Calculated properties

Within r2SCAN, Zr6VGa2 (space group P-62m) is found to have an imaginary part of the interband dielectric function at 3 eV of 17 and an imaginary part of the interband dielectric function at 5 eV of 8.5.
Within r2SCAN, C14 SrMg2 is found to have an imaginary part of the interband dielectric function at 3 eV of 4.8 and an imaginary part of the interband dielectric function at 5 eV of 1.9.
Within r2SCAN, LaYPd2As2 (space group P-3m1) is found to have an imaginary part of the interband dielectric function at 0.5 eV of 5.9, an imaginary part of the interband dielectric function at 0.75 eV of 2.5, an imaginary part of the interband dielectric function at 1 eV of 3.8, an imaginary part of the interband dielectric function at 1.25 eV of 12, an imaginary part of the interband dielectric function at 1.5 eV of 18 and an imaginary part of the interband dielectric function at 2 eV of 22.
osmium diboride (space group P63/mmc) was studied in r2SCAN, where its imaginary part of the interband dielectric function at 3 eV equals 18 and its imaginary part of the interband dielectric function at 5 eV equals 13.
LaMg4Cu2 (space group P42/mnm) was studied in r2SCAN, where its imaginary part of the interband dielectric function at 3 eV equals 7.7 and its imaginary part of the interband dielectric function at 5 eV equals 4.1.
Ba3RhIn (space group C2/m) was studied in r2SCAN, where its imaginary part of the interband dielectric function at 0.5 eV equals 35, its imaginary part of the interband dielectric function at 0.75 eV equals 28, its imaginary part of the interband dielectric function at 1 eV equals 24, its imaginary part of the interband dielectric function at 1.25 eV equals 18, its imaginary part of the interband dielectric function at 1.5 eV equals 18 and its imaginary part of the interband dielectric function at 2 eV equals 13.
Within r2SCAN, ZrRhIr (space group P63/mmc) is found to have an imaginary part of the interband dielectric function at 3 eV of 20 and an imaginary part of the interband dielectric function at 5 eV of 18.
Within r2SCAN, Sc4NSe3 (space group Cmmm) is found to have an imaginary part of the interband dielectric function at 3 eV of 4.7 and an imaginary part of the interband dielectric function at 5 eV of 8.8.
Within r2SCAN, Y8P4Se3S (space group R-3m) is found to have an imaginary part of the interband dielectric function at 0.5 eV of 4.6, an imaginary part of the interband dielectric function at 0.75 eV of 1.5, an imaginary part of the interband dielectric function at 1 eV of 4.0, an imaginary part of the interband dielectric function at 1.25 eV of 5.4, an imaginary part of the interband dielectric function at 1.5 eV of 2.5 and an imaginary part of the interband dielectric function at 2 eV of 1.2.
Within r2SCAN, Co2ZnSi (space group Fm-3m) is found to have an imaginary part of the interband dielectric function at 3 eV of 8.4 and an imaginary part of the interband dielectric function at 5 eV of 12.
Within r2SCAN, Rh3InC (space group Pm-3m) is found to have an imaginary part of the interband dielectric function at 3 eV of 13 and an imaginary part of the interband dielectric function at 5 eV of 9.3.
LaZn5Ga7 (space group Imm2) was studied in r2SCAN, where its imaginary part of the interband dielectric function at 3 eV equals 14 and its imaginary part of the interband dielectric function at 5 eV equals 3.7.
Ti3WIr2 (space group P4/mmm) was studied in r2SCAN, where its imaginary part of the interband dielectric function at 3 eV equals 18 and its imaginary part of the interband dielectric function at 5 eV equals 15.
HfNbAl6 (space group P4/mmm) was studied in r2SCAN, where its imaginary part of the interband dielectric function at 0.5 eV equals 33, its imaginary part of the interband dielectric function at 0.75 eV equals 24, its imaginary part of the interband dielectric function at 1 eV equals 19, its imaginary part of the interband dielectric function at 1.25 eV equals 16, its imaginary part of the interband dielectric function at 1.5 eV equals 21 and its imaginary part of the interband dielectric function at 2 eV equals 23.
Within r2SCAN, PdAg6Zn10 (space group P-31m) is found to have an imaginary part of the interband dielectric function at 0.5 eV of 153, an imaginary part of the interband dielectric function at 0.75 eV of 64, an imaginary part of the interband dielectric function at 1 eV of 38, an imaginary part of the interband dielectric function at 1.25 eV of 27, an imaginary part of the interband dielectric function at 1.5 eV of 22 and an imaginary part of the interband dielectric function at 2 eV of 16.
Within r2SCAN, SrPd2InGe (space group P4/nmm) is found to have an imaginary part of the interband dielectric function at 0.5 eV of 71, an imaginary part of the interband dielectric function at 0.75 eV of 50, an imaginary part of the interband dielectric function at 1 eV of 28, an imaginary part of the interband dielectric function at 1.25 eV of 20, an imaginary part of the interband dielectric function at 1.5 eV of 18 and an imaginary part of the interband dielectric function at 2 eV of 8.6.